{"formula": "non-crystalline InGaZnO₄ formed by cooling at 3 kelvin per picosecond", "case": "O atom (bonded to 1 Ga and 2 Zn; to 1 In, 1 Ga and 2 Zn without the defect; 3.43 Å from the defect) at an O vacancy (charge +2; the missing O was bonded to 1 In, 1 Ga and 1 Zn; nearest metals Zn at 2.3 Å, Zn at 2.8 Å, Ga at 3.0 Å, Ga at 3.0 Å and In at 3.2 Å)", "xc": "DFT-r2SCAN", "remark": "not checked against measurements; a learned potential made the glass; without the cell's charged background, about 0.2 eV higher per unit of positive charge; with the core hole its sign may differ", "initial-state O 1s core-level binding energy shift relative to the O average in the defect-free film [eV]": -0.15, "defect-induced initial-state shift in the O 1s binding energy of the same atom [eV]": -0.48}
{"formula": "non-crystalline In-Ga oxide of metal composition In:Ga = 1:5", "case": "O atom (bonded to 3 Ga; 3.92 Å from the defect) at interstitial H (charge +1; as a hydroxyl; nearest metals Ga at 2.4 Å, Ga at 2.5 Å, In at 2.7 Å, Ga at 2.8 Å and Ga at 3.0 Å)", "xc": "DFT-r2SCAN", "remark": "not checked against measurements; a learned potential made the glass; without the cell's charged background, about 0.2 eV higher per unit of positive charge; with the core hole its sign may differ", "initial-state O 1s core-level binding energy shift relative to the O average in the defect-free film [eV]": 0.01, "defect-induced initial-state shift in the O 1s binding energy of the same atom [eV]": 0.17}
{"formula": "In₂O₃ (amorphous)", "case": "O atom (bonded to 4 In; 3.06 Å from the defect) at an O vacancy (charge 0; the missing O was bonded to 4 In; nearest metals In at 1.8 Å, In at 2.0 Å, In at 2.6 Å, In at 3.0 Å and In at 3.7 Å)", "xc": "DFT-r2SCAN", "remark": "not checked against measurements; a learned potential made the glass; it may ionize in a larger cell; with the core hole its sign may differ", "initial-state O 1s core-level binding energy shift relative to the O average in the defect-free film [eV]": 0.26, "defect-induced initial-state shift in the O 1s binding energy of the same atom [eV]": 0.06}
{"formula": "amorphous 1:2:1 indium-gallium-zinc oxide", "case": "O atom (bonded to 1 In and 2 Ga; 3.07 Å from the defect) at an O vacancy holding two H (charge +2; as one H on metal and a hydroxyl; the missing O was bonded to 1 In, 2 Ga and 1 Zn; nearest metals Zn at 1.8 Å, In at 2.0 Å, Ga at 2.4 Å, Ga at 2.8 Å and Ga at 3.2 Å)", "xc": "DFT-r2SCAN", "remark": "not checked against measurements; a learned potential made the glass; includes a lasting rearrangement of the glass; without the cell's charged background, about 0.2 eV higher per unit of positive charge; with the core hole its sign may differ", "initial-state O 1s core-level binding energy shift relative to the O average in the defect-free film [eV]": 0.08, "defect-induced initial-state shift in the O 1s binding energy of the same atom [eV]": 0.22}
{"formula": "Ga₂O₃ (amorphous)", "case": "O atom (bonded to 3 Ga; 3.07 Å from the defect) at interstitial H (charge +1; as a hydroxyl; nearest metals Ga at 2.5 Å, Ga at 2.6 Å, Ga at 2.6 Å, Ga at 3.2 Å and Ga at 3.3 Å)", "xc": "DFT-r2SCAN", "remark": "not checked against measurements; a learned potential made the glass; without the cell's charged background, about 0.2 eV higher per unit of positive charge; with the core hole its sign may differ", "initial-state O 1s core-level binding energy shift relative to the O average in the defect-free film [eV]": -0.06, "defect-induced initial-state shift in the O 1s binding energy of the same atom [eV]": 0.08}
{"formula": "amorphous In-Ga-Zn oxide (In:Ga:Zn = 3:1:1)", "case": "O atom (bonded to 2 In and 2 Zn; 3.27 Å from the defect) at an O vacancy holding one H (charge -1; as H on metal; the missing O was bonded to 2 In and 1 Zn; nearest metals In at 1.6 Å, In at 2.1 Å, In at 2.2 Å, Zn at 2.6 Å and Zn at 3.1 Å)", "xc": "DFT-r2SCAN", "remark": "not checked against measurements; a learned potential made the glass; it may ionize in a larger cell; metals trap two of the electrons, and in HSE06 such forms are almost never as stable as charge +1; without the cell's charged background, about 0.2 eV higher per unit of positive charge; with the core hole its sign may differ", "initial-state O 1s core-level binding energy shift relative to the O average in the defect-free film [eV]": -0.23, "defect-induced initial-state shift in the O 1s binding energy of the same atom [eV]": -0.09}
{"formula": "amorphous In-Zn oxide (In:Zn = 1:3)", "case": "O atom (bonded to 3 In and 1 Zn; 3.40 Å from the defect) at interstitial H (charge -1; as a hydroxyl; nearest metals Zn at 2.3 Å, Zn at 2.5 Å, Zn at 2.6 Å, In at 2.7 Å and Zn at 3.0 Å)", "xc": "DFT-r2SCAN", "remark": "not checked against measurements; a learned potential made the glass; it may ionize in a larger cell; metals trap two of the electrons, and in HSE06 such forms are almost never as stable as charge +1; without the cell's charged background, about 0.2 eV higher per unit of positive charge; with the core hole its sign may differ", "initial-state O 1s core-level binding energy shift relative to the O average in the defect-free film [eV]": 0.01, "defect-induced initial-state shift in the O 1s binding energy of the same atom [eV]": -0.01}
{"formula": "amorphous 1:1:4 indium-gallium-zinc oxide", "case": "O atom (bonded to 1 In, 1 Ga and 2 Zn; 3.83 Å from the defect) at interstitial H (charge -1; as H on metal; nearest metals Ga at 1.5 Å, Ga at 2.3 Å, Zn at 2.5 Å, Zn at 3.0 Å and Ga at 3.1 Å)", "xc": "DFT-r2SCAN", "remark": "not checked against measurements; a learned potential made the glass; usually not the lowest form at this charge; without the cell's charged background, about 0.2 eV higher per unit of positive charge; with the core hole its sign may differ", "initial-state O 1s core-level binding energy shift relative to the O average in the defect-free film [eV]": -0.01, "defect-induced initial-state shift in the O 1s binding energy of the same atom [eV]": -0.12}
{"formula": "amorphous 1:1:2 indium-gallium-zinc oxide", "case": "O atom (bonded to 1 In and 3 Zn; 2.70 Å from the defect) at an O vacancy (charge +2; the missing O was bonded to 2 In and 2 Zn; nearest metals Zn at 2.1 Å, In at 2.1 Å, In at 2.5 Å, Zn at 2.7 Å and Zn at 3.3 Å)", "xc": "DFT-r2SCAN", "remark": "not checked against measurements; a learned potential made the glass; without the cell's charged background, about 0.2 eV higher per unit of positive charge; with the core hole its sign may differ", "initial-state O 1s core-level binding energy shift relative to the O average in the defect-free film [eV]": 0.87, "defect-induced initial-state shift in the O 1s binding energy of the same atom [eV]": 0.43}
{"formula": "non-crystalline Ga-Zn oxide of metal composition Ga:Zn = 5:1", "case": "O atom (bonded to 2 Ga and 1 Zn; 2.58 Å from the defect) at an O vacancy holding one H (charge +1; as H on metal; the missing O was bonded to 3 Ga; nearest metals Ga at 1.8 Å, Ga at 2.2 Å, Ga at 2.4 Å, Ga at 3.3 Å and Ga at 3.5 Å)", "xc": "DFT-r2SCAN", "remark": "not checked against measurements; a learned potential made the glass; without the cell's charged background, about 0.2 eV higher per unit of positive charge; with the core hole its sign may differ", "initial-state O 1s core-level binding energy shift relative to the O average in the defect-free film [eV]": -0.44, "defect-induced initial-state shift in the O 1s binding energy of the same atom [eV]": 0.54}
{"formula": "amorphous 1:4:1 indium-gallium-zinc oxide", "case": "O atom (bonded to 3 Ga; 3.44 Å from the defect) at an O vacancy holding one H (charge -1; as H on metal; the missing O was bonded to 3 Ga; nearest metals Ga at 1.8 Å, Ga at 2.2 Å, Ga at 2.4 Å, Ga at 2.8 Å and Zn at 3.2 Å)", "xc": "DFT-r2SCAN", "remark": "not checked against measurements; a learned potential made the glass; it may ionize in a larger cell; metals trap two of the electrons, and in HSE06 such forms are almost never as stable as charge +1; without the cell's charged background, about 0.2 eV higher per unit of positive charge; with the core hole its sign may differ", "initial-state O 1s core-level binding energy shift relative to the O average in the defect-free film [eV]": -0.20, "defect-induced initial-state shift in the O 1s binding energy of the same atom [eV]": -0.35}
{"formula": "amorphous 1:3:2 indium-gallium-zinc oxide", "case": "O atom (bonded to 1 Ga and 3 Zn; to 1 Ga and 2 Zn without the defect; 3.37 Å from the defect) at an O vacancy holding one H (charge -1; as H on metal; the missing O was bonded to 1 Ga and 3 Zn; nearest metals Ga at 1.6 Å, Zn at 1.6 Å, Ga at 2.0 Å, Ga at 3.2 Å and Ga at 3.3 Å)", "xc": "DFT-r2SCAN", "remark": "not checked against measurements; a learned potential made the glass; it may ionize in a larger cell; metals trap two of the electrons, and in HSE06 such forms are almost never as stable as charge +1; without the cell's charged background, about 0.2 eV higher per unit of positive charge; with the core hole its sign may differ", "initial-state O 1s core-level binding energy shift relative to the O average in the defect-free film [eV]": -0.22, "defect-induced initial-state shift in the O 1s binding energy of the same atom [eV]": 0.06}
{"formula": "amorphous In-Ga-Zn oxide (In:Ga:Zn = 5:1:6)", "case": "O atom (bonded to 1 In and 3 Zn; 2.53 Å from the defect) (the lower in shift of 2 such) at interstitial H (charge -1; as H on metal; nearest metals In at 1.9 Å, Zn at 1.9 Å, Zn at 2.4 Å, In at 2.5 Å and Ga at 3.2 Å)", "xc": "DFT-r2SCAN", "remark": "not checked against measurements; a learned potential made the glass; usually not the lowest form at this charge; without the cell's charged background, about 0.2 eV higher per unit of positive charge; with the core hole its sign may differ", "initial-state O 1s core-level binding energy shift relative to the O average in the defect-free film [eV]": -0.74, "defect-induced initial-state shift in the O 1s binding energy of the same atom [eV]": -0.07}
{"formula": "non-crystalline In-Ga oxide of metal composition In:Ga = 1:1", "case": "O atom (bonded to 3 In; to 4 In and 1 Ga without the defect; 3.53 Å from the defect) at an O vacancy holding two H (charge +2; as one H on metal and a hydroxyl; the missing O was bonded to 1 In and 2 Ga; nearest metals Ga at 1.8 Å, Ga at 1.9 Å, In at 2.4 Å, Ga at 3.4 Å and In at 3.8 Å)", "xc": "DFT-r2SCAN", "remark": "not checked against measurements; a learned potential made the glass; without the cell's charged background, about 0.2 eV higher per unit of positive charge; with the core hole its sign may differ", "initial-state O 1s core-level binding energy shift relative to the O average in the defect-free film [eV]": -0.40, "defect-induced initial-state shift in the O 1s binding energy of the same atom [eV]": -0.07}
{"formula": "amorphous In-Ga oxide (In:Ga = 3:1)", "case": "O atom (bonded to 3 In and 1 Ga; 3.20 Å from the defect) at an O vacancy (charge +2; the missing O was bonded to 3 In and 1 Ga; nearest metals In at 2.4 Å, In at 2.4 Å, In at 2.7 Å, Ga at 3.0 Å and Ga at 3.5 Å)", "xc": "DFT-r2SCAN", "remark": "not checked against measurements; a learned potential made the glass; includes a lasting rearrangement of the glass; without the cell's charged background, about 0.2 eV higher per unit of positive charge; with the core hole its sign may differ", "initial-state O 1s core-level binding energy shift relative to the O average in the defect-free film [eV]": 0.11, "defect-induced initial-state shift in the O 1s binding energy of the same atom [eV]": -0.20}
{"formula": "amorphous In-Ga-Zn oxide (In:Ga:Zn = 2:1:2)", "case": "O atom (bonded to 1 In, 1 Ga and 1 Zn; 2.66 Å from the defect) at interstitial H (charge -1; as a hydroxyl; nearest metals Ga at 2.5 Å, Ga at 2.6 Å, Zn at 2.7 Å, Zn at 2.7 Å and Zn at 3.0 Å)", "xc": "DFT-r2SCAN", "remark": "not checked against measurements; a learned potential made the glass; it may ionize in a larger cell; metals trap two of the electrons, and in HSE06 such forms are almost never as stable as charge +1; includes a lasting rearrangement of the glass; without the cell's charged background, about 0.2 eV higher per unit of positive charge; with the core hole its sign may differ", "initial-state O 1s core-level binding energy shift relative to the O average in the defect-free film [eV]": -0.09, "defect-induced initial-state shift in the O 1s binding energy of the same atom [eV]": 0.04}
{"formula": "non-crystalline In-Zn oxide of metal composition In:Zn = 1:5", "case": "O atom (bonded to 1 In and 3 Zn; 3.06 Å from the defect) at interstitial H (charge +1; as a hydroxyl; nearest metals Zn at 2.4 Å, Zn at 2.4 Å, Zn at 2.6 Å, Zn at 2.7 Å and Zn at 2.7 Å)", "xc": "DFT-r2SCAN", "remark": "not checked against measurements; a learned potential made the glass; without the cell's charged background, about 0.2 eV higher per unit of positive charge; with the core hole its sign may differ", "initial-state O 1s core-level binding energy shift relative to the O average in the defect-free film [eV]": 0.19, "defect-induced initial-state shift in the O 1s binding energy of the same atom [eV]": 0.05}
{"formula": "amorphous 1:3:6 indium-gallium-zinc oxide", "case": "O atom (neighbours Ga at 1.84 Å (which has 4 O), Ga at 1.87 Å (5 O), Zn at 1.92 Å (4 O)), pristine, quenched model 4", "xc": "DFT-r2SCAN", "remark": "not checked against measurements; a learned potential made the glass", "initial-state O 1s core-level binding energy shift relative to the O average in the defect-free film [eV]": 0.10}
{"formula": "amorphous In-Ga-Zn oxide (In:Ga:Zn = 3:2:1)", "case": "O atom (bonded to 2 In and 2 Ga; 3.45 Å from the defect) at an O vacancy (charge +2; the missing O was bonded to 2 In and 1 Zn; nearest metals In at 2.3 Å, In at 2.6 Å, Zn at 2.8 Å, Ga at 2.9 Å and Ga at 3.4 Å)", "xc": "DFT-r2SCAN", "remark": "not checked against measurements; a learned potential made the glass; without the cell's charged background, about 0.2 eV higher per unit of positive charge; with the core hole its sign may differ", "initial-state O 1s core-level binding energy shift relative to the O average in the defect-free film [eV]": 0.41, "defect-induced initial-state shift in the O 1s binding energy of the same atom [eV]": 0.06}
{"formula": "amorphous In-Ga-Zn oxide (In:Ga:Zn = 10:1:1)", "case": "O atom (bonded to 2 In and 1 Ga; 2.36 Å from the defect) at an O vacancy holding one H (charge +1; as H on metal; the missing O was bonded to 2 In, 1 Ga and 1 Zn; nearest metals In at 2.1 Å, Zn at 2.2 Å, In at 2.2 Å, Ga at 2.4 Å and In at 3.6 Å)", "xc": "DFT-r2SCAN", "remark": "not checked against measurements; a learned potential made the glass; without the cell's charged background, about 0.2 eV higher per unit of positive charge; with the core hole its sign may differ", "initial-state O 1s core-level binding energy shift relative to the O average in the defect-free film [eV]": 0.17, "defect-induced initial-state shift in the O 1s binding energy of the same atom [eV]": 0.53}
{"formula": "amorphous 2:2:1 indium-gallium-zinc oxide", "case": "O atom (bonded to 3 In and 1 Ga; 2.48 Å from the defect) at interstitial H (charge -1; as H on metal; nearest metals In at 1.8 Å, In at 2.0 Å, Ga at 2.8 Å, In at 3.1 Å and Zn at 3.2 Å)", "xc": "DFT-r2SCAN", "remark": "not checked against measurements; a learned potential made the glass; usually not the lowest form at this charge; without the cell's charged background, about 0.2 eV higher per unit of positive charge; with the core hole its sign may differ", "initial-state O 1s core-level binding energy shift relative to the O average in the defect-free film [eV]": 0.83, "defect-induced initial-state shift in the O 1s binding energy of the same atom [eV]": -0.09}
{"formula": "amorphous In-Ga-Zn oxide (In:Ga:Zn = 2:1:1)", "case": "O atom (bonded to 1 In, 1 Ga and 1 Zn; 3.32 Å from the defect) at interstitial H (charge -1; as H on metal; nearest metals Zn at 1.7 Å, In at 2.0 Å, Ga at 2.7 Å, In at 3.2 Å and In at 3.3 Å)", "xc": "DFT-r2SCAN", "remark": "not checked against measurements; a learned potential made the glass; usually not the lowest form at this charge; without the cell's charged background, about 0.2 eV higher per unit of positive charge; with the core hole its sign may differ", "initial-state O 1s core-level binding energy shift relative to the O average in the defect-free film [eV]": -0.32, "defect-induced initial-state shift in the O 1s binding energy of the same atom [eV]": -0.04}
{"formula": "non-crystalline In-Zn oxide of metal composition In:Zn = 1:2", "case": "O atom (bonded to 1 In and 3 Zn; 2.88 Å from the defect) at an O vacancy (charge +2; the missing O was bonded to 1 In and 3 Zn; nearest metals Zn at 2.0 Å, Zn at 2.2 Å, In at 2.4 Å, Zn at 2.7 Å and Zn at 3.3 Å)", "xc": "DFT-r2SCAN", "remark": "not checked against measurements; a learned potential made the glass; includes a lasting rearrangement of the glass; without the cell's charged background, about 0.2 eV higher per unit of positive charge; with the core hole its sign may differ", "initial-state O 1s core-level binding energy shift relative to the O average in the defect-free film [eV]": 0.05, "defect-induced initial-state shift in the O 1s binding energy of the same atom [eV]": 0.03}
{"formula": "amorphous In-Ga oxide (In:Ga = 2:1)", "case": "O atom (bonded to 4 In; 2.89 Å from the defect) at interstitial H (charge -1; as a hydroxyl; nearest metals Ga at 2.4 Å, In at 2.6 Å, In at 2.6 Å, Ga at 2.8 Å and In at 2.9 Å)", "xc": "DFT-r2SCAN", "remark": "not checked against measurements; a learned potential made the glass; metals trap two of the electrons, and in HSE06 such forms are almost never as stable as charge +1; without the cell's charged background, about 0.2 eV higher per unit of positive charge; with the core hole its sign may differ", "initial-state O 1s core-level binding energy shift relative to the O average in the defect-free film [eV]": 0.11, "defect-induced initial-state shift in the O 1s binding energy of the same atom [eV]": 0.01}
{"formula": "amorphous 5:1:3 indium-gallium-zinc oxide", "case": "O atom (bonded to 1 In and 2 Ga; 2.95 Å from the defect) at an O vacancy (charge 0; the missing O was bonded to 2 In, 1 Ga and 1 Zn; nearest metals Ga at 1.8 Å, In at 2.1 Å, In at 2.1 Å, Zn at 2.5 Å and Ga at 3.5 Å)", "xc": "DFT-r2SCAN", "remark": "not checked against measurements; a learned potential made the glass; with the core hole its sign may differ", "initial-state O 1s core-level binding energy shift relative to the O average in the defect-free film [eV]": 0.33, "defect-induced initial-state shift in the O 1s binding energy of the same atom [eV]": -0.20}
{"formula": "amorphous 2:1:3 indium-gallium-zinc oxide", "case": "O atom (bonded to 1 In, 1 Ga and 2 Zn; 3.00 Å from the defect) at an O vacancy (charge 0; the missing O was bonded to 2 In, 1 Ga and 1 Zn; nearest metals Ga at 1.7 Å, In at 2.1 Å, In at 2.4 Å, Zn at 2.7 Å and Zn at 2.9 Å)", "xc": "DFT-r2SCAN", "remark": "not checked against measurements; a learned potential made the glass; it may ionize in a larger cell; with the core hole its sign may differ", "initial-state O 1s core-level binding energy shift relative to the O average in the defect-free film [eV]": 0.29, "defect-induced initial-state shift in the O 1s binding energy of the same atom [eV]": 0.00}
{"formula": "amorphous 4:2:3 indium-gallium-zinc oxide", "case": "O atom (bonded to 3 In and 1 Ga; 2.78 Å from the defect) at an O vacancy holding one H (charge -1; as H on metal; the missing O was bonded to 2 In and 1 Ga; nearest metals Ga at 1.7 Å, In at 2.1 Å, Zn at 2.7 Å, In at 3.4 Å and Zn at 3.5 Å)", "xc": "DFT-r2SCAN", "remark": "not checked against measurements; a learned potential made the glass; it may ionize in a larger cell; metals trap two of the electrons, and in HSE06 such forms are almost never as stable as charge +1; includes a lasting rearrangement of the glass; without the cell's charged background, about 0.2 eV higher per unit of positive charge; with the core hole its sign may differ", "initial-state O 1s core-level binding energy shift relative to the O average in the defect-free film [eV]": 0.82, "defect-induced initial-state shift in the O 1s binding energy of the same atom [eV]": 0.02}
{"formula": "amorphous In-Ga-Zn oxide (In:Ga:Zn = 4:1:1)", "case": "O atom (bonded to 4 In; 2.98 Å from the defect) at an O vacancy holding one H (charge +1; as H on metal; the missing O was bonded to 3 In and 1 Zn; nearest metals In at 2.0 Å, In at 2.2 Å, Zn at 2.3 Å, In at 2.4 Å and Zn at 3.2 Å)", "xc": "DFT-r2SCAN", "remark": "not checked against measurements; a learned potential made the glass; without the cell's charged background, about 0.2 eV higher per unit of positive charge; with the core hole its sign may differ", "initial-state O 1s core-level binding energy shift relative to the O average in the defect-free film [eV]": 0.39, "defect-induced initial-state shift in the O 1s binding energy of the same atom [eV]": 0.21}
{"formula": "amorphous 3:1:2 indium-gallium-zinc oxide", "case": "O atom (bonded to 3 In and 1 Zn; 2.92 Å from the defect) at an O vacancy (charge 0; the missing O was bonded to 2 In and 2 Zn; nearest metals Zn at 1.7 Å, In at 2.0 Å, Zn at 2.3 Å, In at 2.5 Å and In at 3.2 Å)", "xc": "DFT-r2SCAN", "remark": "not checked against measurements; a learned potential made the glass; it may ionize in a larger cell; with the core hole its sign may differ", "initial-state O 1s core-level binding energy shift relative to the O average in the defect-free film [eV]": 0.07, "defect-induced initial-state shift in the O 1s binding energy of the same atom [eV]": 0.12}
{"formula": "amorphous In-Ga-Zn oxide (In:Ga:Zn = 2:3:1)", "case": "O atom (bonded to 2 Ga and 1 Zn; 3.23 Å from the defect) at interstitial H (charge -1; as a hydroxyl; nearest metals Ga at 2.3 Å, Ga at 2.4 Å, Ga at 2.5 Å, In at 2.5 Å and In at 2.8 Å)", "xc": "DFT-r2SCAN", "remark": "not checked against measurements; a learned potential made the glass; it may ionize in a larger cell; metals trap two of the electrons, and in HSE06 such forms are almost never as stable as charge +1; without the cell's charged background, about 0.2 eV higher per unit of positive charge; with the core hole its sign may differ", "initial-state O 1s core-level binding energy shift relative to the O average in the defect-free film [eV]": -0.38, "defect-induced initial-state shift in the O 1s binding energy of the same atom [eV]": -0.03}
{"formula": "non-crystalline Ga-Zn oxide of metal composition Ga:Zn = 1:2", "case": "O atom (bonded to 4 Zn; 2.85 Å from the defect) at an O vacancy holding one H (charge -1; as H on metal; the missing O was bonded to 2 Ga and 1 Zn; nearest metals Zn at 1.6 Å, Ga at 1.8 Å, Zn at 3.0 Å, Ga at 3.2 Å and Zn at 3.3 Å)", "xc": "DFT-r2SCAN", "remark": "not checked against measurements; a learned potential made the glass; metals trap two of the electrons, and in HSE06 such forms are almost never as stable as charge +1; without the cell's charged background, about 0.2 eV higher per unit of positive charge; with the core hole its sign may differ", "initial-state O 1s core-level binding energy shift relative to the O average in the defect-free film [eV]": 0.35, "defect-induced initial-state shift in the O 1s binding energy of the same atom [eV]": 0.31}
{"formula": "amorphous In-Zn oxide (In:Zn = 1:1)", "case": "O atom (bonded to 2 In and 1 Zn; 2.84 Å from the defect) at interstitial H (charge -1; as H on metal; nearest metals Zn at 1.7 Å, In at 1.8 Å, In at 3.1 Å, Zn at 3.1 Å and In at 3.3 Å)", "xc": "DFT-r2SCAN", "remark": "not checked against measurements; a learned potential made the glass; usually not the lowest form at this charge; includes a lasting rearrangement of the glass; without the cell's charged background, about 0.2 eV higher per unit of positive charge; with the core hole its sign may differ", "initial-state O 1s core-level binding energy shift relative to the O average in the defect-free film [eV]": -0.50, "defect-induced initial-state shift in the O 1s binding energy of the same atom [eV]": 0.20}